Simulation summary

amorphous SiO2 with 4.1 OH per nm², band of the rock of CH3 bonded to Si (mixed with the antisymmetric Si-C stretch of CH3 bonded to Si; the 3rd highest in wavenumber of 3 such; one mode per cell) at the reacting site before the step O-H* + O-SiMe2(NMe2)* → (O)2SiMe2* + HNMe2 (earlier: SiMe2(NMe2)2 binds at O-H and loses NMe2 as HNMe2), 1.5 nm² cell; r2SCAN+rVV10 (remark: one small patch, and a learned potential made the glass); contribution of the assigned motion to the band: 65 %
bare Rh(111), reaction aniline → NHPh* + H* (by N-H scission), 0.99 nm² cell, gas at 10 Pa; transition-state theory on optB88-vdW//r2SCAN+rVV10 (remark: r2SCAN+rVV10 missed its lab check on sticking probabilities; assumes that the H is carried off; its electronic state is in doubt; r2SCAN+rVV10's magnetism here may be an artefact); log10 of the net rate per site in s⁻¹ at 150 °C, ignoring competing reactions: 2.6; log10 of the net rate per site in s⁻¹ at 250 °C, ignoring competing reactions: 4.2; log10 of the net rate per site in s⁻¹ at 350 °C, ignoring competing reactions: 4.3; log10 of the net rate per site in s⁻¹ at 450 °C, ignoring competing reactions: 4.3
HfO₂ (hafnium oxide) (space group No. 29), V_{O}–C_{O} complex, charge -1, spin 1/2, on the O site with 3 Hf at a mean 2.10 Å and the O site with 4 Hf at a mean 2.18 Å, about C1 symmetry, nucleus: C with 4 Hf at 2.08 to 2.17 Å, part of the defect, 4.42 Å from the atom with the most spin; DD-PBE0 on HSE06 geometries (remark: this charge is never the stable one; the electron may be partly the host's own); ¹³C isotropic hyperfine parameter a_iso: 11.5 MHz; b(¹³C) (where A∥ = a + 2b): 5.38 MHz; site spin magnetisation (Voronoi-cell integration): 0.068 electrons
amorphous InGaZnO4 (cooled at 270 K/ps), Ga atom (with a share of the trapped electrons; neighbours O at 1.86, 1.87 and 1.95 Å; nearest metal Zn at 2.64 Å; 1.52 Å from the defect) at an O vacancy (charge 0; the missing O was bonded to 1 In, 2 Ga and 1 Zn; nearest metals Ga at 1.5 Å, Zn at 1.7 Å, Ga at 2.4 Å, In at 2.5 Å and In at 3.5 Å); r²SCAN (remark: not checked against measurements; a learned potential made the glass; with the core hole its sign may differ); Ga 1s binding energy shift without final-state effects, relative to the Ga average in the defect-free film: -0.10 eV; initial-state contribution to the Ga 1s binding energy shift, referenced to the same atom with no defect present: -0.22 eV
amorphous In-Ga-Zn oxide (In:Ga:Zn = 2:1:1), O atom (bonded to 3 In and 1 Zn; 3.15 Å from the defect) at an O vacancy holding one H (charge -1; as H on metal; the missing O was bonded to 3 In and 1 Zn; nearest metals In at 2.0 Å, In at 2.1 Å, Zn at 2.3 Å, In at 2.5 Å and Zn at 3.3 Å); r²SCAN (remark: not checked against measurements; a learned potential made the glass; it may ionize in a larger cell; metals trap two of the electrons, and in HSE06 such forms are almost never as stable as charge +1; includes a lasting rearrangement of the glass; without the cell's charged background, about 0.2 eV higher per unit of positive charge; with the core hole its sign may differ); O 1s binding energy shift without final-state effects, relative to the O average in the defect-free film: -0.11 eV; initial-state contribution to the O 1s binding energy shift, referenced to the same atom with no defect present: -0.02 eV
an isolated pair of neutral O and Tc atoms, lowest electronic state found, relative to the separate atoms; scalar-relativistic CCSD(T) (remark: not checked against measurements); interaction potential at an internuclear distance of 1.3 Å: 0.944 eV; interaction potential at an internuclear distance of 1.4 Å: -2.172 eV; interaction potential at an internuclear distance of 1.5 Å: -3.626 eV
C₂H₂ on δ-Ni₂Si(100), Ni-terminated, in the b < a < c axis setting; RPBE//rev-vdW-DF2 (remark: the same calculation in rev-vdW-DF2 missed its lab check on binding energies); adsorption free energy in the harmonic approximation at 200 °C and 10 Pa: -0.15 eV; adsorption free energy in the harmonic approximation at 300 °C and 10 Pa: 0.12 eV; adsorption free energy in the harmonic approximation at 400 °C and 10 Pa: 0.38 eV
the gas-phase reaction ZnCl(OiPr) → ZnHCl + Me2CO; PBE0-D3(BJ) (remark: not checked against measurements); reaction enthalpy at 298 K: 72.1 kJ/mol; ΔrS(298 K, 1 bar): 160 J/(mol K)
amorphous In-Ga oxide (In:Ga = 2:1), In atom (neighbours O at 2.02, 2.07, 2.09, 2.13 and 2.21 Å; nearest metal In at 3.08 Å; 5.3 Å from the defect) at an O vacancy (charge +1; the missing O was bonded to 2 In and 2 Ga; nearest metals Ga at 1.8 Å, Ga at 1.9 Å, In at 2.6 Å, In at 2.9 Å and Ga at 3.4 Å); LAK on r2SCAN geometries (remark: a learned potential made the glass; this form is never the stable one in HSE06); Ns↑ − Ns↓ in the atom's PAW sphere: 0.002 electrons; p-orbital spin population in the atom's PAW sphere: 0.003 electrons; nd↑ − nd↓ in the atom's PAW sphere: 0.001 electrons
gas-phase ion-pair formation e⁻ + Te(OH)(OiPr) → Te(OH)⁻ + OiPr⁺ (rearranged) + e⁻; PBE0-D3(BJ)//ωB97X-D3(BJ) (remark: not checked against measurements); thermochemical threshold at 0 K: 6.22 eV
CF₄ on Si(111) whose top Si atoms each carry one H, non-dissociative adsorption, θ = 0.87 nm⁻²; r2SCAN+rVV10; shortest adsorbate-surface F(ads)···H(surf) contact (non-bonded): 2.83 Å; largest Δd(C-F) on adsorption: -0.001 Å
In-Ga-Zn oxide (amorphous, 2:1:3 metal atomic ratio), H on metal at interstitial H (charge -1); HSE06 on r2SCAN geometries (remark: such values missed their lab check, which had only other elements; a learned potential made the glass; some sites aren't minima in HSE06; some sites include a lasting rearrangement of the glass; most sites probably have a lower form); mean magnitude of the ²H quadrupolar coupling constant C_Q over 8 sites: 0.067 MHz; minimum magnitude of the ²H quadrupolar coupling constant C_Q over 8 sites: 0.045 MHz; largest absolute ²H quadrupole coupling constant C_Q among 8 sites: 0.093 MHz; 1σ spread in the magnitude of C_Q(²H) across 8 sites: 0.017 MHz
vapor-phase conversion of Ga(C₂H₅)₃ and SiH₂Cl₂ into Ga(C₂H₅)₂Cl and SiH₂ClCH₂CH₃ by exchange of ligands; transition-state theory with Eckart tunneling on PBE0-D3(BJ)//ωB97X-D3(BJ) (remark: not checked against measurements); log10(k∞/cm³ molecule⁻¹ s⁻¹) at 100 °C: -26.4; log10(k∞/cm³ molecule⁻¹ s⁻¹) at 200 °C: -24.1; log10(k∞/cm³ molecule⁻¹ s⁻¹) at 300 °C: -22.6; log10(k∞/cm³ molecule⁻¹ s⁻¹) at 400 °C: -21.5
wurtzite AlN (space group No. 186), P_{N} defect, charge state +1, 1 unpaired electron; HSE; shortest P–Al distance around P (×3): 2.19 Å; P–Al bond-stretching force constant (3 nearest Al neighbours): 12.5 eV/Å²; P–Al distance (4th nearest Al atom): 2.39 Å; bond-stretching force constant k between P and its 4th closest Al atom: 4.7 eV/Å²
4H-SiC (space group No. 186), V_{C} defect, k configuration on the C sublattice, M(q = -1) = 1 μ_B, M(q = -2) = 0 μ_B; HSE (remark: one charge is never the lowest (negative U); this level is far from its measurements; such energies were too low in their lab check); vertical optical transition energy for electron ionization at q = -2: 1.00 eV; vertical emission energy for radiative hole capture at charge state -2: 2.14 eV
tetragonal P42/nmc ZrO₂ with Be substituting 3.12% of the cation sites and charge-compensating vacancies on 1.56% of the O sites, in-plane lattice fixed to the polar phase's (111) plane at 0% biaxial strain, most stable orientation of this phase, one Zr₃₁BeO₆₃ special quasirandom structure; r2SCAN+rVV10; Bader charge of Be (average): 1.77 e; Bader charge of Zr (average): 2.69 e; Bader charge of O (average): -1.35 e
an O vacancy near the interface of amorphous Al2O3 on bixbyite In2O3(001), 0.1 Å into the bixbyite In2O3 from interface 2, total charge 0, reaction: the O vacancy + H2 → 2 H on its cations; HISS (remark: one path at one site in one model; may include a change elsewhere in the stack; more than one step, with one saddle converged; not checked against measurements); forward energy barrier: 1.39 eV; backward barrier: 1.97 eV
the gas-phase dissociative ionization e⁻ + GaHCl → GaH⁺ + Cl + 2 e⁻; CCSD(T)//ωB97X-D3(BJ) (remark: not checked against measurements); thermochemical threshold at 0 K: 11.33 eV
cubic In₂O₃, Oᵢ–Si_{In} complex, charge +2, spin 1/2, on the In site with 6 O at a mean 2.19 Å, about C1 symmetry, nucleus: Si with 6 O at 1.73 to 1.92 Å, part of the defect, 1.87 Å from the atom with the most spin; DD-PBE0 on HSE06 geometries (remark: the isotropic part lacks core polarization); isotropic hyperfine interaction with the ²⁹Si nucleus: 13.1 MHz; axial spin-dipolar term b of the ²⁹Si A-tensor (A∥ = a_iso + 2b): -0.40 MHz
gaseous CoFCl2, name: dichlorofluorocobalt; PBE0-D3(BJ)//ωB97X-D3(BJ) (remark: not checked against measurements; not a one-electron transition, so may not be a spectrum's first strong band); E(neutral) − E(anion) at the anion's equilibrium geometry: 4.59 eV
unsupported ultrathin film of alpha-phase Al₂O₃ (corundum, R-3c) consisting of 6 cation layers parallel to (11-20), Miller indices referred to a 4.8 × 4.8 × 13.0 Å cell, 5 H₂O adsorbed per 36 Å² surface cell on each side; r2SCAN+rVV10 (remark: not checked against measurements); total energy referenced to the bulk alpha phase (corundum structure, R-3c) and isolated H₂O molecules (T = 0 K): -154.7 meV per cation
amorphous Si₃N₄ with 4.3×10¹⁴ cm⁻² NH₂ and 4.3×10¹⁴ cm⁻² NH, reaction N-H* + SiH3(NSi2H6) → N-SiH2(NSi2H6)* + H2, in-plane cell area 1.16 nm², pressure of the gas 10 Pa; transition-state theory on rev-vdW-DF2//r2SCAN+rVV10 (remark: this method missed its lab check on sticking probabilities; a lower path may exist; an unconfirmed saddle; its edge-sharing tetrahedra may be unusually reactive; one patch of a glass that a learned potential made; the slab has a lower form; with estimated vibrations); Arrhenius activation energy Ea with the adsorbed state as initial state, T = 250 °C: 0.90 eV; decadic logarithm of the rate coefficient in s⁻¹ for reaction out of the adsorbed state at 250 °C: 3.4; log kb (base 10, backward reaction, s⁻¹) at 250 °C: -2.3; log10 of the reactive sticking probability at 250 °C: -9.0
rutile (TiO₂), Ge_{Ti} defect; HSE (remark: the host's gap is unsure); (2+/0) CTL above the VBM: 0.37 eV; (2+/0) CTL below the CBM: 3.04 eV
Cs atom inserted into amorphous InGaZnO₄, q = +1, average of the lowest-energy sites of the cells; r²SCAN (remark: a learned potential made the glass); Cs Bader charge: 0.82 e; net magnetic moment (spin): 0 Bohr magnetons